Relaxed structures from a DFT study of Ge on Si's site at the C core of the Frank partial of vacancy type in SiC (P63mc)

They can include metastable forms and reference structures, such as a clean host or a free molecule. Learned potentials proposed many of the starting structures, and made any amorphous part.

The defect in the dipole's cell (C360GeSi359), relaxed in r2SCAN:
720
Lattice="15.9459 -19.0004 0.0069 16.0182 19.0004 0.1043 0 0 12.3107" pbc="T T T"
Si 19.471 -8.433 0.049
C 21.25 -8.994 0.052
C 14.196 -6.488 0.05
C 19.48 -6.546 0.072
Si 15.982 -5.93 0.069
Si 21.235 -5.865 0.075
C 16.032 -4.06 0.106
C 21.253 -3.999 0.095
C 10.71 -3.707 0.067
Si 17.796 -3.438 0.111
Si 12.552 -3.338 0.104
Si 21.25 3.991 0.148
C 10.691 5.604 0.118
Si 7.112 5.762 0.072
C 16.012 5.93 0.124
C 21.276 5.852 0.107
Si 12.46 6.374 0.121
Si 17.771 6.571 0.116
C 7.123 7.665 0.07
C 12.469 8.253 0.098
C 17.769 8.464 0.091
Si 10.661 8.683 0.088
Si 15.992 9.078 0.091
C 10.663 10.564 0.066
C 17.876 -1.565 0.151
C 12.697 -1.514 0.187
Si 10.986 -0.876 0.237
Si 16.136 -0.936 0.162
Si 21.36 -0.914 0.152
C 16.129 0.929 0.195
Si 14.394 1.549 0.209
Si 19.542 1.551 0.224
C 9.025 2.851 0.177
C 14.297 3.409 0.164
C 19.494 3.422 0.157
Si 10.746 3.744 0.164
Si 16.035 4.056 0.154
C 11.054 0.91 0.297
C 21.278 0.916 0.305
Si 9.235 1.013 0.412
Si 6.354 0.23 1.222
C 4.489 -0.357 1.343
C 25.257 0.462 1.345
C 7.998 -3.316 1.405
C 2.625 -2.901 1.442
Si 4.455 -2.306 1.416
Si 0.784 0.323 1.423
C 16.775 -16.753 1.469
C 18.615 -14.201 1.519
C 13.231 -14.037 1.499
Si 15.029 -13.488 1.512
Si 20.404 -13.52 1.546
C 15.041 -11.569 1.542
C 9.73 -11.096 1.517
Si 13.285 -10.821 1.536
C 7.944 -8.384 1.5
Si 11.513 -8.146 1.538
C 6.164 -5.673 1.475
Si 7.97 -5.222 1.461
Si 24.229 -1.104 1.539
C 30.888 -0.307 1.536
Si 27.183 0.532 1.478
C 6.348 2.285 1.477
Si 2.655 2.877 1.47
C 20.4 -11.589 1.574
Si 18.606 -10.997 1.561
C 18.597 -9.097 1.581
C 13.265 -8.929 1.554
C 23.924 -8.745 1.602
Si 16.829 -8.457 1.577
Si 22.117 -8.305 1.596
C 16.844 -6.568 1.604
C 22.117 -6.437 1.611
C 11.52 -6.264 1.556
Si 18.61 -5.937 1.615
Si 13.34 -5.832 1.592
Si 23.865 -5.711 1.601
C 18.647 -4.064 1.643
C 13.4 -3.984 1.639
C 23.844 -3.891 1.598
Si 20.397 -3.404 1.643
Si 9.818 -3.012 1.61
Si 25.497 -2.977 1.592
C 29.108 -2.934 1.566
C 27.363 2.522 1.561
Si 29.184 3.027 1.574
Si 8.04 3.308 1.649
Si 23.877 3.802 1.577
C 8.027 5.22 1.619
C 23.932 5.649 1.588
Si 25.753 6.006 1.6
Si 9.777 6.097 1.648
Si 20.415 6.51 1.643
C 9.796 7.981 1.629
Si 7.981 8.378 1.608
C 15.124 8.422 1.635
C 20.418 8.392 1.621
Si 23.994 8.726 1.608
Si 13.33 8.94 1.632
Si 18.655 9.078 1.625
C 13.319 10.841 1.608
C 18.641 10.977 1.606
Si 11.51 11.298 1.602
Si 22.202 11.417 1.601
Si 16.857 11.633 1.604
C 11.495 13.214 1.589
C 16.84 13.556 1.582
Si 13.216 14.087 1.58
Si 18.637 14.174 1.575
Si 14.969 16.754 1.553
Si 15.184 -3.418 1.651
C 15.281 -1.554 1.699
C 20.493 -1.544 1.684
Si 13.554 -0.917 1.725
Si 18.734 -0.937 1.695
Si 16.962 1.562 1.733
C 11.69 3.319 1.712
C 16.898 3.438 1.697
C 22.093 3.361 1.691
Si 13.417 3.989 1.7
Si 18.643 4.056 1.692
C 13.374 5.84 1.665
C 18.642 5.932 1.659
Si 15.127 6.536 1.659
C 9.954 -1.183 1.806
C 13.574 0.925 1.759
C 18.699 0.928 1.753
Si 11.835 1.504 1.81
Si 22.168 1.515 1.883
C 8.767 -0.072 2.049
C 7.282 -0.559 2.61
Si 24.477 1.276 2.831
Si 7.18 -2.509 2.899
Si 3.563 0.305 2.916
C 14.037 -16.691 3.004
Si 15.868 -16.098 3.013
C 15.911 -14.172 3.046
Si 12.38 -13.296 3.043
Si 8.846 -7.847 3.039
C 8.833 -5.948 3.018
Si 5.312 -4.946 3.006
C 5.344 -3.002 2.966
C 1.715 -0.325 2.952
C 28.056 -0.269 3.039
C 3.583 2.237 2.998
Si 5.401 2.908 3.025
Si 17.71 -13.556 3.061
C 17.715 -11.637 3.093
C 12.383 -11.382 3.07
Si 15.941 -10.969 3.087
Si 21.263 -10.885 3.121
Si 10.636 -10.567 3.06
C 15.935 -9.074 3.109
C 21.251 -8.997 3.129
C 10.6 -8.676 3.07
Si 14.178 -8.366 3.101
Si 19.472 -8.435 3.126
Si 24.798 -8.04 3.141
C 14.196 -6.488 3.128
C 19.481 -6.547 3.15
C 24.8 -6.17 3.139
Si 15.982 -5.93 3.146
Si 10.662 -5.571 3.095
Si 26.521 -5.269 3.135
C 10.71 -3.708 3.145
Si 22.991 -3.317 3.136
C 26.492 -3.339 3.128
Si 28.156 -2.334 3.1
C 23.156 -1.42 3.11
Si 29.957 0.356 3.072
C 24.697 3.095 3.094
Si 26.542 3.327 3.111
C 5.381 4.871 3.079
C 26.6 5.249 3.135
Si 7.116 5.748 3.145
Si 23.075 6.332 3.139
C 7.126 7.655 3.143
C 23.077 8.206 3.145
C 10.663 10.562 3.143
C 21.304 10.849 3.143
C 15.974 10.981 3.147
Si 14.174 11.552 3.143
Si 19.538 11.588 3.141
C 14.146 13.494 3.122
C 19.527 13.508 3.119
Si 15.927 14.188 3.117
C 15.901 16.117 3.095
Si 17.725 16.751 3.083
Si 21.236 -5.866 3.153
C 16.032 -4.06 3.183
C 21.253 -4 3.173
Si 17.796 -3.438 3.189
Si 12.55 -3.336 3.182
C 17.876 -1.565 3.229
Si 16.136 -0.936 3.24
Si 21.36 -0.914 3.229
C 8.991 2.863 3.207
C 14.3 3.409 3.243
C 19.494 3.422 3.235
Si 10.737 3.744 3.235
Si 21.25 3.991 3.225
Si 16.036 4.056 3.233
C 10.689 5.603 3.195
C 16.012 5.93 3.202
C 21.277 5.853 3.184
Si 12.459 6.373 3.198
Si 17.772 6.572 3.194
C 12.468 8.252 3.175
C 17.769 8.464 3.169
Si 10.66 8.68 3.165
Si 21.321 8.958 3.156
Si 15.992 9.078 3.169
C 12.695 -1.511 3.266
Si 10.983 -0.871 3.315
C 16.13 0.929 3.273
Si 14.394 1.549 3.288
Si 19.542 1.551 3.302
C 11.046 0.917 3.374
C 21.278 0.916 3.383
Si 9.225 1.022 3.479
Si 6.354 0.231 4.3
C 4.49 -0.357 4.421
C 25.257 0.462 4.423
C 16.779 -16.753 4.545
Si 7.97 -5.222 4.539
C 7.998 -3.316 4.483
C 2.626 -2.901 4.52
Si 4.455 -2.305 4.494
Si 0.785 0.324 4.501
Si 2.661 2.877 4.545
C 18.615 -14.2 4.596
C 13.231 -14.037 4.577
Si 15.029 -13.487 4.589
Si 20.404 -13.518 4.625
C 15.04 -11.569 4.62
C 9.73 -11.096 4.595
Si 18.606 -10.996 4.639
Si 13.285 -10.821 4.613
C 13.265 -8.93 4.632
C 7.944 -8.384 4.578
Si 11.514 -8.146 4.616
C 11.52 -6.264 4.634
C 6.164 -5.673 4.553
C 29.108 -2.934 4.643
Si 24.229 -1.104 4.617
C 30.889 -0.306 4.613
Si 27.183 0.532 4.555
C 6.347 2.285 4.556
C 27.363 2.522 4.639
Si 14.969 16.755 4.631
C 20.4 -11.588 4.651
C 18.597 -9.097 4.659
C 23.924 -8.748 4.678
Si 16.829 -8.457 4.655
Si 22.118 -8.306 4.674
C 16.844 -6.568 4.682
C 22.117 -6.438 4.688
Si 18.61 -5.937 4.692
Si 13.34 -5.832 4.669
Si 23.865 -5.711 4.678
C 18.647 -4.064 4.721
C 13.399 -3.983 4.716
C 23.844 -3.891 4.676
Si 15.184 -3.418 4.728
Si 20.397 -3.405 4.72
Si 9.818 -3.011 4.687
Si 25.497 -2.977 4.67
Si 29.184 3.027 4.651
Si 8.038 3.307 4.712
Si 23.877 3.802 4.655
C 8.028 5.218 4.696
C 23.932 5.649 4.666
C 13.373 5.84 4.742
C 18.642 5.932 4.736
Si 25.753 6.006 4.678
Si 9.777 6.096 4.725
Si 15.127 6.536 4.737
Si 20.416 6.51 4.721
C 9.797 7.98 4.707
Si 7.982 8.374 4.684
C 15.124 8.422 4.712
C 20.418 8.392 4.699
Si 23.994 8.726 4.685
Si 13.329 8.94 4.709
Si 18.655 9.078 4.703
C 13.319 10.84 4.685
C 18.641 10.977 4.684
Si 11.51 11.297 4.68
Si 22.202 11.417 4.679
Si 16.857 11.634 4.681
C 11.495 13.213 4.667
C 16.84 13.556 4.66
Si 13.216 14.087 4.658
Si 18.637 14.174 4.653
C 15.28 -1.554 4.777
C 20.493 -1.544 4.762
Si 13.553 -0.916 4.803
Si 18.734 -0.937 4.772
C 13.572 0.926 4.836
C 18.7 0.927 4.83
Si 16.963 1.562 4.811
C 11.683 3.32 4.785
C 16.9 3.438 4.775
C 22.093 3.361 4.768
Si 13.414 3.989 4.776
Si 18.644 4.056 4.77
C 9.952 -1.18 4.883
Si 11.831 1.505 4.887
Si 22.168 1.515 4.961
C 8.765 -0.069 5.125
C 7.281 -0.559 5.687
Si 24.477 1.276 5.909
C 5.344 -3.002 6.044
Si 7.18 -2.509 5.977
C 1.715 -0.325 6.03
Si 3.563 0.305 5.993
C 14.037 -16.691 6.08
Si 15.869 -16.098 6.089
C 15.911 -14.172 6.123
Si 17.71 -13.556 6.139
Si 12.38 -13.296 6.121
C 12.383 -11.382 6.147
Si 10.636 -10.567 6.137
C 10.6 -8.676 6.148
Si 8.846 -7.847 6.117
C 8.833 -5.948 6.096
Si 5.312 -4.946 6.084
C 28.056 -0.269 6.116
Si 29.957 0.356 6.149
C 3.582 2.237 6.075
Si 5.401 2.908 6.102
C 17.716 -11.637 6.17
Si 15.941 -10.969 6.164
Si 21.263 -10.885 6.199
C 15.935 -9.074 6.186
C 21.251 -8.997 6.207
Si 14.178 -8.366 6.178
Si 19.473 -8.435 6.204
Si 24.798 -8.04 6.218
C 14.196 -6.488 6.206
C 19.481 -6.547 6.228
C 24.8 -6.17 6.216
Si 15.982 -5.93 6.224
Si 21.236 -5.866 6.23
Si 10.662 -5.571 6.172
Si 26.521 -5.269 6.212
C 10.71 -3.708 6.222
Si 22.991 -3.317 6.214
C 26.492 -3.339 6.206
Si 28.156 -2.334 6.177
C 23.156 -1.42 6.188
C 24.697 3.095 6.172
Si 26.542 3.327 6.188
C 5.381 4.871 6.157
C 26.6 5.249 6.212
Si 7.116 5.747 6.221
Si 23.075 6.332 6.217
C 7.126 7.655 6.22
C 23.077 8.206 6.223
C 17.769 8.464 6.246
Si 10.66 8.68 6.243
Si 21.321 8.958 6.233
Si 15.992 9.078 6.246
C 10.663 10.562 6.221
C 21.303 10.848 6.221
C 15.974 10.981 6.224
Si 14.174 11.552 6.22
Si 19.538 11.587 6.218
C 14.146 13.494 6.2
C 19.527 13.508 6.196
Si 15.927 14.188 6.195
C 15.901 16.117 6.172
Si 17.725 16.751 6.16
C 16.032 -4.06 6.261
C 21.253 -4 6.25
Si 17.796 -3.438 6.266
Si 12.55 -3.336 6.26
C 17.876 -1.565 6.307
C 12.694 -1.511 6.343
Si 16.136 -0.936 6.317
Si 21.36 -0.914 6.307
C 16.13 0.93 6.35
C 8.99 2.863 6.27
C 14.299 3.409 6.319
C 19.495 3.422 6.313
Si 10.737 3.744 6.31
Si 21.25 3.991 6.303
Si 16.036 4.056 6.309
C 10.689 5.603 6.272
C 16.012 5.93 6.279
C 21.277 5.853 6.262
Si 12.459 6.374 6.275
Si 17.772 6.572 6.271
C 12.468 8.252 6.253
Si 10.983 -0.872 6.392
Si 14.394 1.549 6.364
Si 19.542 1.551 6.379
C 11.045 0.917 6.452
C 21.278 0.916 6.461
Si 9.225 1.023 6.554
Si 6.354 0.229 7.377
C 4.489 -0.358 7.499
C 25.257 0.462 7.5
C 16.776 -16.753 7.621
C 6.164 -5.673 7.631
Si 7.97 -5.223 7.616
C 7.998 -3.317 7.56
C 2.625 -2.902 7.598
Si 4.455 -2.306 7.572
Si 0.784 0.323 7.578
Si 27.183 0.532 7.633
C 6.346 2.285 7.633
Si 2.655 2.877 7.62
C 18.615 -14.201 7.674
C 13.231 -14.037 7.654
Si 15.029 -13.488 7.667
Si 20.404 -13.52 7.703
C 15.041 -11.569 7.697
C 20.4 -11.589 7.729
C 9.73 -11.096 7.673
Si 18.606 -10.997 7.716
Si 13.285 -10.821 7.691
C 18.597 -9.097 7.736
C 13.265 -8.93 7.71
Si 16.829 -8.457 7.732
C 7.944 -8.384 7.656
Si 11.513 -8.146 7.693
C 11.52 -6.264 7.712
Si 13.34 -5.832 7.747
Si 25.497 -2.977 7.747
C 29.108 -2.934 7.721
Si 24.229 -1.104 7.694
C 30.888 -0.306 7.69
C 27.363 2.522 7.717
Si 29.184 3.027 7.729
Si 23.877 3.802 7.732
C 23.932 5.649 7.743
C 11.495 13.213 7.744
C 16.84 13.556 7.737
Si 13.216 14.087 7.735
Si 18.637 14.174 7.73
Si 14.969 16.754 7.708
C 23.924 -8.745 7.755
Si 22.117 -8.305 7.751
C 16.844 -6.568 7.759
C 22.117 -6.437 7.766
Si 18.61 -5.937 7.77
Si 23.865 -5.711 7.756
C 18.647 -4.064 7.798
C 13.4 -3.983 7.794
C 23.844 -3.891 7.753
Si 15.184 -3.418 7.806
Si 20.397 -3.404 7.798
Si 9.818 -3.013 7.764
C 20.493 -1.544 7.84
Si 18.734 -0.937 7.85
Si 8.038 3.308 7.778
C 22.093 3.361 7.846
Si 18.643 4.056 7.847
C 8.027 5.22 7.774
C 13.374 5.84 7.819
C 18.642 5.932 7.814
Si 25.753 6.006 7.756
Si 9.777 6.097 7.803
Si 15.127 6.536 7.814
Si 20.415 6.51 7.799
C 9.796 7.981 7.784
Si 7.981 8.378 7.759
C 15.124 8.422 7.79
C 20.418 8.392 7.777
Si 23.994 8.726 7.763
Si 13.33 8.94 7.787
Si 18.655 9.078 7.781
C 13.319 10.84 7.763
C 18.641 10.977 7.761
Si 11.51 11.298 7.757
Si 22.202 11.417 7.757
Si 16.857 11.633 7.759
C 15.281 -1.554 7.854
Si 13.554 -0.917 7.88
C 13.573 0.925 7.912
C 18.699 0.928 7.908
Si 16.962 1.562 7.888
C 11.688 3.32 7.858
C 16.898 3.438 7.852
Si 13.416 3.989 7.852
C 9.953 -1.184 7.959
Si 11.834 1.505 7.964
Si 22.168 1.515 8.038
C 8.767 -0.076 8.201
C 7.28 -0.563 8.764
Si 24.477 1.276 8.987
C 5.343 -3.004 9.121
Si 7.179 -2.511 9.054
C 1.712 -0.326 9.107
Si 3.558 0.302 9.07
C 3.572 2.234 9.149
C 14.037 -16.691 9.158
Si 15.869 -16.098 9.167
C 15.911 -14.173 9.201
Si 17.71 -13.556 9.216
Si 12.381 -13.296 9.198
C 17.716 -11.637 9.248
C 12.383 -11.382 9.225
Si 15.941 -10.969 9.242
Si 10.636 -10.567 9.215
C 10.6 -8.676 9.226
Si 8.846 -7.847 9.195
C 8.833 -5.948 9.173
Si 5.311 -4.947 9.162
C 28.056 -0.269 9.194
Si 29.956 0.356 9.227
Si 5.385 2.901 9.173
C 24.697 3.095 9.25
C 5.383 4.868 9.236
Si 17.723 16.749 9.238
Si 21.261 -10.881 9.276
C 15.935 -9.074 9.264
C 21.25 -8.994 9.285
Si 14.178 -8.366 9.256
Si 19.472 -8.433 9.282
Si 24.798 -8.04 9.296
C 14.196 -6.488 9.283
C 19.48 -6.546 9.305
C 24.799 -6.169 9.294
Si 15.982 -5.93 9.302
Si 21.235 -5.865 9.308
Si 10.661 -5.571 9.25
Si 26.521 -5.269 9.29
C 16.032 -4.06 9.338
C 21.253 -3.999 9.328
C 10.71 -3.707 9.301
Si 17.796 -3.438 9.344
Si 12.551 -3.338 9.337
Si 22.991 -3.317 9.292
C 26.492 -3.339 9.283
Si 28.156 -2.334 9.255
C 23.156 -1.42 9.266
C 9.018 2.847 9.308
Si 26.542 3.327 9.266
C 26.6 5.249 9.29
C 10.69 5.604 9.35
Si 7.113 5.761 9.294
C 21.276 5.852 9.34
Si 23.074 6.332 9.294
Si 17.771 6.571 9.349
C 7.124 7.665 9.293
C 23.077 8.206 9.301
C 12.469 8.252 9.33
C 17.769 8.464 9.324
Si 10.661 8.683 9.32
Si 21.321 8.958 9.311
Si 15.992 9.078 9.324
C 10.663 10.564 9.298
C 21.303 10.848 9.298
C 15.974 10.981 9.302
Si 14.174 11.552 9.298
Si 19.537 11.587 9.296
C 14.146 13.493 9.278
C 19.527 13.507 9.274
Si 15.927 14.187 9.273
C 15.9 16.116 9.25
C 17.876 -1.565 9.384
C 12.697 -1.514 9.421
Si 16.136 -0.936 9.395
Si 21.36 -0.914 9.385
C 16.129 0.93 9.428
Si 14.393 1.549 9.442
C 14.297 3.409 9.397
C 19.494 3.422 9.391
Si 10.742 3.744 9.382
Si 21.25 3.991 9.381
Si 16.035 4.056 9.388
C 16.012 5.93 9.357
Si 12.46 6.374 9.353
Si 10.986 -0.875 9.469
C 11.053 0.912 9.528
C 21.278 0.916 9.538
Si 19.542 1.551 9.457
Si 9.234 1.018 9.623
Si 6.339 0.218 10.455
C 7.998 -3.316 10.638
Si 4.451 -2.31 10.649
C 4.481 -0.366 10.576
C 25.257 0.462 10.578
C 16.776 -16.754 10.7
C 13.231 -14.037 10.732
Si 15.029 -13.488 10.745
C 7.944 -8.384 10.733
C 6.164 -5.673 10.708
Si 7.97 -5.222 10.694
C 2.623 -2.904 10.676
Si 0.783 0.323 10.656
Si 27.183 0.532 10.711
C 6.277 2.239 10.708
Si 2.656 2.876 10.701
C 18.615 -14.201 10.751
Si 20.404 -13.519 10.78
C 15.041 -11.57 10.775
C 20.401 -11.588 10.807
C 9.73 -11.096 10.75
Si 18.607 -10.996 10.794
Si 13.285 -10.821 10.768
C 18.597 -9.096 10.814
C 13.265 -8.93 10.787
C 23.924 -8.746 10.834
Si 16.829 -8.457 10.81
Si 22.117 -8.305 10.829
Si 11.513 -8.146 10.771
C 16.844 -6.568 10.837
C 22.117 -6.437 10.844
C 11.52 -6.264 10.789
Si 18.61 -5.936 10.847
Si 13.34 -5.832 10.825
Si 23.865 -5.711 10.834
C 23.844 -3.891 10.831
Si 9.817 -3.01 10.843
Si 25.497 -2.977 10.825
C 29.107 -2.934 10.799
Si 24.229 -1.104 10.772
C 30.888 -0.307 10.768
C 27.363 2.522 10.794
Si 29.184 3.027 10.807
Si 23.877 3.802 10.81
C 23.932 5.649 10.821
Si 25.753 6.006 10.833
Si 7.981 8.376 10.839
Si 23.994 8.726 10.841
C 13.319 10.84 10.841
C 18.641 10.977 10.839
Si 11.51 11.298 10.835
Si 22.202 11.417 10.835
Si 16.857 11.633 10.837
C 11.495 13.213 10.822
C 16.839 13.555 10.815
Si 13.216 14.087 10.813
Si 18.636 14.172 10.808
Si 14.968 16.754 10.786
C 18.647 -4.064 10.876
C 13.4 -3.984 10.872
Si 15.184 -3.418 10.883
Si 20.397 -3.404 10.876
C 15.281 -1.554 10.932
C 20.493 -1.544 10.917
Si 18.734 -0.937 10.928
Ge 8.013 3.307 10.877
C 11.68 3.318 10.94
C 16.898 3.438 10.93
C 22.093 3.361 10.924
Si 13.412 3.988 10.931
Si 18.643 4.056 10.925
C 8.027 5.288 10.851
C 13.373 5.84 10.897
C 18.642 5.932 10.892
Si 9.784 6.109 10.88
Si 15.127 6.535 10.892
Si 20.415 6.51 10.877
C 9.8 7.988 10.862
C 15.124 8.422 10.868
C 20.418 8.392 10.854
Si 13.33 8.94 10.865
Si 18.655 9.078 10.858
C 9.952 -1.179 11.038
Si 13.554 -0.917 10.958
C 13.573 0.925 10.991
C 18.699 0.928 10.986
Si 11.833 1.502 11.043
Si 16.962 1.562 10.966
Si 22.168 1.515 11.116
C 8.765 -0.064 11.282
C 7.281 -0.558 11.843
Si 7.18 -2.509 12.132
Si 3.558 0.302 12.149
Si 24.477 1.276 12.064
C 14.037 -16.692 12.236
Si 15.869 -16.098 12.245
Si 5.312 -4.947 12.239
C 5.344 -3.003 12.199
C 1.712 -0.326 12.185
C 3.571 2.234 12.235
C 15.911 -14.173 12.279
Si 17.71 -13.556 12.294
Si 12.381 -13.296 12.276
C 17.716 -11.637 12.326
C 12.383 -11.382 12.303
Si 15.941 -10.969 12.319
Si 10.636 -10.567 12.293
C 15.935 -9.074 12.341
C 10.6 -8.676 12.303
Si 14.178 -8.366 12.334
Si 8.846 -7.847 12.272
C 8.833 -5.948 12.251
Si 10.661 -5.571 12.328
Si 28.156 -2.334 12.333
C 23.156 -1.42 12.344
C 28.056 -0.269 12.272
Si 29.956 0.356 12.304
Si 5.384 2.899 12.263
C 24.697 3.095 12.327
Si 26.542 3.327 12.344
C 5.382 4.868 12.31
C 15.9 16.116 12.328
Si 17.723 16.749 12.316
Si 21.261 -10.881 12.355
Si 24.798 -8.04 12.374
C 24.799 -6.169 12.372
Si 26.521 -5.269 12.368
Si 22.991 -3.317 12.369
C 26.492 -3.339 12.361
C 26.6 5.249 12.368
Si 23.074 6.332 12.372
C 23.077 8.206 12.378
Si 21.321 8.958 12.389
C 21.303 10.848 12.376
C 15.974 10.981 12.38
Si 14.174 11.552 12.376
Si 19.537 11.587 12.374
C 14.146 13.493 12.355
C 19.527 13.507 12.352
Si 15.927 14.187 12.35
